First-principles data

Formula; Symmetry; System; Theory; Remark; Total-energy difference E − E(ordered Fm-3m) [meV per atom]
strontium titanium tin oxide (Sr2TiSnO6); #123; ordered P4/mmm structure with 67% unlike-atom pairs; PET-MAD-S 1.6 (machine-learned potential); -; 6.766
cesium silver bismuth bromide (Cs2AgBiBr6); #123; ordered P4/mmm structure with 67% unlike-atom pairs; RPBE+D3; doubtful: it includes the strain energy of another functional's geometry; 28.61
tungsten molybdenum oxide (WMoO6); #123; ordered P4/mmm structure with 33% unlike-atom pairs; DFT-PBEsol; -; -0.992
intermetallic Ti6AgAu; #123; ordered P4/mmm structure with 33% unlike-atom pairs; vdW-DF-C09; doubtful: it includes the strain energy of another functional's geometry; 1.235
barium calcium titanium oxide (BaCaTi2O6); #123; ordered P4/mmm structure with 33% unlike-atom pairs; MACE-MPA-0 (machine-learned potential); -; -16.70
Cs2LiInBr6; P4/mmm; P4/mmm order with 33% unlike pairs; optB86b-vdW; doubtful: it includes the strain energy of another functional's geometry; 64.24
barium zirconium tin oxide (Ba2ZrSnO6); #123; ordered P4/mmm structure with 33% unlike-atom pairs; LAK; doubtful: it includes the strain energy of another functional's geometry; 15.16
K2NaScF6; P4/mmm; P4/mmm order with 33% unlike pairs; PBE0; doubtful: it includes the strain energy of another functional's geometry; 93.35
SrPbTi2O6; P4/mmm; P4/mmm order with 67% unlike pairs; WC; doubtful: it includes the strain energy of another functional's geometry; 0.649
Sr2HfTiO6; P4/mmm; P4/mmm order with 33% unlike pairs; r2SCANh; doubtful: it includes the strain energy of another functional's geometry; 13.81
strontium iron osmium oxide (Sr2FeOsO6); #123; ordered P4/mmm structure with 67% unlike-atom pairs; PET-OMat-S (machine-learned potential); -; 36.99